DFT results

DFT (r2SCAN) gives Ca2Rh2Al (Immm) a total magnetic moment per atom of 0.00 μB/atom.

DFT (r2SCAN) predicts that AsSSe (C2) has an electronic contribution to the dielectric constant from r2SCAN of 7.66.

DFT (r2SCAN) gives AlCo2Nd2 (P4/mbm) (remark: 4f moments left out) a maximum magnetic moment on an individual atom of 1.43 μB, a magnetization of 0.00 T, a modulus of the electron spin polarization P(E_F) of 0.00 % and a magnetic energy difference ΔE = E_other − E_FM (lowest-energy other order) of -42 meV per magnetic atom.

DFT (r2SCAN) predicts that Ge2Pt5Sr (Immm) has a total magnetic moment per atom of 0.00 μB/atom.

DFT (r2SCAN) predicts that MgNi2Tb2 (P4/mbm) has a volume per atom of 20.1 Å³/atom.

DFT (r2SCAN) predicts that ordered WSe1.5S0.5 (R3m) has a total magnetic moment per atom of 0.00 μB/atom.

r2SCAN+rVV10 predicts that RbTe8Y3 (P2_1/c) has a bulk modulus B_0 of 35 GPa.

DFT (r2SCAN) predicts that FLa15O15S8Se4Tc (Pm) (remark: the magnetic order is undecided) has a total magnetic moment per atom of 0.11 μB/atom.

DFT (r2SCAN) gives the hexagonal Laves phase Co2Mg (10-10) surface a surface energy γ of 1.55 J/m2.

r2SCAN+rVV10 gives Mg2N2Sr (P-3m1) a bulk modulus B_0 of 104 GPa.

DFT-PBEsol gives BaGaN3TaY (P2_1/m) a D_calc of 7.10 g/cm³, an E_compound − E_competing phases of 44 meV atom⁻¹ and a DOS(E_F) of 0.15 per eV per atom.

r2SCAN+rVV10 predicts that ZnSe (zinc(II) selenide) has a heat of formation of -0.82 eV/atom. When it is measured, the formation enthalpy is -163 kJ/mol (298 K).

DFT (r2SCAN) gives HfTi12 (P6_3/m) a volume per atom of 17.7 Å³/atom.

r2SCAN+rVV10 predicts that CeThO4 (P63mc) has a volume per atom of 13.9 Å³/atom.

DFT (r2SCAN) predicts that AcAs2Pt2 (Pnma) has a total magnetic moment per atom of 0.00 μB/atom.

r2SCAN+U predicts that the CuO2Rh (10-10) surface (P6_3/mmc) has an ionization energy of 5.19 eV.